Simulation summary

Formula & Case & Functional & Remark & Log10 of the uptake rate on Mo(110) over that on hydroxylated Si3N4 (250 °C) \\
\hline
bare Mo(110) versus β-Si3N4(0001) with 6.0 OH and 6.0 NH per nm² & initial uptake of MoCl5 after the inhibitor butanal (100 Pa; a full layer wherever it stays), precursor at 10 Pa & transition-state theory on rev-vdW-DF2//r2SCAN+rVV10 (no better than guessing on published processes) & this method missed its lab check on sticking probabilities; first steps on ideal surfaces, not a film's selectivity; the slab has a lower form; this approach missed its lab check on selectivity; uptake on Mo(110) is rough; uptake on hydroxylated Si3N4 may be too high & -0.1 \\